Computed values

When amorphous Zn0.54In0.22Sn0.19Ga0.05O1.325 is calculated with r2SCAN+rVV10 (remark: a learned potential made the glass; this method failed its lab check; its conductivities tend to be low), the Allen-Feldman thermal conductivity (100 K) is 0.459 W/(m K), the Allen-Feldman thermal conductivity (150 K) is 0.596 W/(m K), the Allen-Feldman thermal conductivity (200 K) is 0.688 W/(m K), the Allen-Feldman thermal conductivity (250 K) is 0.751 W/(m K), the Allen-Feldman thermal conductivity (400 K) is 0.846 W/(m K) and the Allen-Feldman thermal conductivity (500 K) is 0.873 W/(m K).

We ran r2SCAN+rVV10 on amorphous La0.64Ti0.36O1.68 (remark: a learned potential made the glass; this method failed its lab check; its conductivities tend to be low) and found that its Allen-Feldman thermal conductivity (100 K) is 0.406 W/(m K), its Allen-Feldman thermal conductivity (150 K) is 0.548 W/(m K), its Allen-Feldman thermal conductivity (200 K) is 0.649 W/(m K), its Allen-Feldman thermal conductivity (250 K) is 0.719 W/(m K), its Allen-Feldman thermal conductivity (400 K) is 0.828 W/(m K) and its Allen-Feldman thermal conductivity (500 K) is 0.860 W/(m K).

When amorphous Al41Mg27Hf18Si14 oxide is calculated with r2SCAN+rVV10 (remark: a learned potential made the glass; this method failed its lab check; its conductivities tend to be low), the Allen-Feldman thermal conductivity (100 K) is 0.426 W/(m K), the Allen-Feldman thermal conductivity (150 K) is 0.646 W/(m K), the Allen-Feldman thermal conductivity (200 K) is 0.809 W/(m K), the Allen-Feldman thermal conductivity (250 K) is 0.927 W/(m K), the Allen-Feldman thermal conductivity (400 K) is 1.12 W/(m K) and the Allen-Feldman thermal conductivity (500 K) is 1.18 W/(m K).

When amorphous Sb17As13Te70 is calculated with r2SCAN+rVV10 (remark: a learned potential made the glass; this method failed its lab check; its conductivities tend to be low), the Allen-Feldman thermal conductivity (600 K) is 0.144 W/(m K).

When amorphous Al0.41Si0.32Ba0.27OxNy (N/(N+O) = 0.19) is calculated with r2SCAN+rVV10 (remark: a learned potential made the glass; this method failed its lab check; its conductivities tend to be low), the Allen-Feldman thermal conductivity (100 K) is 0.338 W/(m K), the Allen-Feldman thermal conductivity (150 K) is 0.476 W/(m K), the Allen-Feldman thermal conductivity (200 K) is 0.574 W/(m K), the Allen-Feldman thermal conductivity (250 K) is 0.645 W/(m K), the Allen-Feldman thermal conductivity (400 K) is 0.765 W/(m K) and the Allen-Feldman thermal conductivity (500 K) is 0.806 W/(m K).

We ran r2SCAN+rVV10 on amorphous C41Si39N13O7 at 2.547 g/cm³ (remark: a learned potential made the glass; this method failed its lab check; its conductivities tend to be low) and found that its Allen-Feldman thermal conductivity (100 K) is 0.448 W/(m K), its Allen-Feldman thermal conductivity (150 K) is 0.702 W/(m K), its Allen-Feldman thermal conductivity (200 K) is 0.882 W/(m K), its Allen-Feldman thermal conductivity (250 K) is 1.01 W/(m K), its Allen-Feldman thermal conductivity (400 K) is 1.20 W/(m K) and its Allen-Feldman thermal conductivity (500 K) is 1.25 W/(m K).

We ran r2SCAN+rVV10 on amorphous Sn0.44Al0.35In0.21O1.72 (remark: a learned potential made the glass; this method failed its lab check; its conductivities tend to be low) and found that its Allen-Feldman thermal conductivity (100 K) is 0.394 W/(m K), its Allen-Feldman thermal conductivity (150 K) is 0.543 W/(m K), its Allen-Feldman thermal conductivity (200 K) is 0.653 W/(m K), its Allen-Feldman thermal conductivity (250 K) is 0.732 W/(m K), its Allen-Feldman thermal conductivity (400 K) is 0.863 W/(m K) and its Allen-Feldman thermal conductivity (500 K) is 0.904 W/(m K).

When amorphous B0.52H0.23N0.15Si0.1 (density 2.345 g/cm³) is calculated with r2SCAN+rVV10 (remark: a learned potential made the glass; this method failed its lab check; its conductivities tend to be low), the Allen-Feldman thermal conductivity (600 K) is 1.42 W/(m K).

When amorphous In84Si16 oxide is calculated with r2SCAN+rVV10 (remark: a learned potential made the glass; this method failed its lab check; its conductivities tend to be low), the Allen-Feldman thermal conductivity (100 K) is 0.418 W/(m K), the Allen-Feldman thermal conductivity (150 K) is 0.540 W/(m K), the Allen-Feldman thermal conductivity (200 K) is 0.622 W/(m K), the Allen-Feldman thermal conductivity (250 K) is 0.677 W/(m K), the Allen-Feldman thermal conductivity (400 K) is 0.761 W/(m K) and the Allen-Feldman thermal conductivity (500 K) is 0.786 W/(m K).

When amorphous Si50Al35Sr15 oxynitride with 11% N is calculated with r2SCAN+rVV10 (remark: a learned potential made the glass; this method failed its lab check; its conductivities tend to be low), the Allen-Feldman thermal conductivity (100 K) is 0.401 W/(m K), the Allen-Feldman thermal conductivity (150 K) is 0.574 W/(m K), the Allen-Feldman thermal conductivity (200 K) is 0.699 W/(m K), the Allen-Feldman thermal conductivity (250 K) is 0.790 W/(m K), the Allen-Feldman thermal conductivity (400 K) is 0.948 W/(m K) and the Allen-Feldman thermal conductivity (500 K) is 1.00 W/(m K).

When amorphous Si43C36H21 at 2.448 g/cm³ is calculated with r2SCAN+rVV10 (remark: a learned potential made the glass; this method failed its lab check; its conductivities tend to be low), the Allen-Feldman thermal conductivity (600 K) is 1.21 W/(m K).

When amorphous Hf0.85Ti0.15O2 is calculated with r2SCAN+rVV10 (remark: a learned potential made the glass; this method failed its lab check; its conductivities tend to be low), the Allen-Feldman thermal conductivity (100 K) is 0.411 W/(m K), the Allen-Feldman thermal conductivity (150 K) is 0.577 W/(m K), the Allen-Feldman thermal conductivity (200 K) is 0.707 W/(m K), the Allen-Feldman thermal conductivity (250 K) is 0.804 W/(m K), the Allen-Feldman thermal conductivity (400 K) is 0.962 W/(m K) and the Allen-Feldman thermal conductivity (500 K) is 1.01 W/(m K).